Formula, Case, Method, Lanthanum–silicon separation (2 closest Si atoms neighbouring La or its initial position) [Å], La–Si stretching force constant for the 2 nearest Si atoms among the neighbors of La and of its initial site [eV/Å²], Lanthanum–carbon separation (2 closest C atoms neighbouring La or its initial position) [Å], La–C stretching force constant for the 2 nearest C atoms among the neighbors of La and of its initial site [eV/Å²], Lanthanum–carbon separation for the 3rd to 4th closest C atoms in the combined coordination environment of La and its starting site [Å], La–C bond-stretching force constant (3rd to 4th closest C atoms among the neighbours of La and of its original site) [eV/Å²]
4H-silicon carbide, "La-on-C substitution (La_C), 4H, C(h) site, q = +3, La off-site after relaxation", r2SCAN, 2.48, 13.8, 2.58, 4.1, 2.61, 3.7